Computed values

Calculations on TiTaO₄ (space group No. 119) with DFT-LDA yield a magnetization M of 0.12 Bohr magnetons per atom. With HSE06 hybrid DFT, we obtain for Sc6IrCo5 (space group Cmmm) (+4.5% uniaxial strain along [001]) a magnetization M of 0.10 Bohr magnetons per atom. With rMS-RPBEl, we obtain for IrNi₅ (space group No. 189) (+1.5% (0001) biaxial strain) a magnetization M of 0.72 Bohr magnetons per atom. Calculations on Tl₄MnSnF₁₂ (space group No. 166) (under 4 GPa) with DFT-LDA yield a magnetization M of 0.17 Bohr magnetons per atom. With r2SCAN meta-GGA, we obtain for NdPd₂Sn₂ (space group No. 139) (remark: doubtful: the cell isn't fully relaxed) a magnetization M of 0.74 Bohr magnetons per atom. With HISS, we obtain for MnFe₄Al₃ (space group No. 123) (uniaxial strain ∥ [001]: -1%) (remark: doubtful: it relaxed to a cell whose proportions differ from the given one's by over 8%) a magnetization M of 1.92 Bohr magnetons per atom. Calculations on barium chromate(V) (space group No. 166) (+2.25% (101̄0) biaxial strain) with HSE06 hybrid DFT yield a magnetization M of 0.15 Bohr magnetons per atom. Calculations on NdScSb (space group No. 139) with LDA (VWN) yield a magnetization M of 1.55 Bohr magnetons per atom. Calculations on Lu₂IrCrO₈ (space group No. 65) with r2SCAN meta-GGA yield a magnetization M of 0.25 Bohr magnetons per atom. In experiments on unstrained MnCo2Ge (Fm-3m), the saturation moment per atom is 1.28 μB. With HSE06 hybrid DFT, we obtain for Heusler MnCo₂Ge (-3% (001) biaxial strain) a magnetization M of 1.32 Bohr magnetons per atom. Calculations on BaAl₂Mn₂O₈ (space group No. 147) with PBEsol+U yield a magnetization M of 0.46 Bohr magnetons per atom. With HSE06 hybrid DFT, we obtain for Cd2Mn2SSe3 (space group P1) a magnetization M of 0.00 Bohr magnetons per atom. With DFT (PBEsol), we obtain for Sc₄ZrFe₅ (space group No. 123) a magnetization M of 0.22 Bohr magnetons per atom. With AM05+U+SOC, we obtain for CaMnSb₂ (space group No. 129) a magnetization M of 0.00 Bohr magnetons per atom. With HISS, we obtain for TiMoWO₉ (space group No. 99) a magnetization M of 0.17 Bohr magnetons per atom. Calculations on ZrTiVSe₆ (space group No. 8) with rVV10 yield a magnetization M of 0.13 Bohr magnetons per atom.